{"compound": "RhCo₂NiAg₂", "space_group": "P1", "method": "r2SCAN", "remark": "doubtful: the reference from which the result counts may be unsound", "energy of mixing from RhCo3Ag2 and RhNi3Ag2 in the Cm structure [meV/atom]": -1.139}
{"compound": "RhCoNi₂Ag₂", "space_group": "P1", "method": "HSE12s", "remark": "doubtful: it includes the strain energy of another functional's geometry", "energy of mixing from RhCo3Ag2 and RhNi3Ag2 in the Cm structure [meV/atom]": 16.27}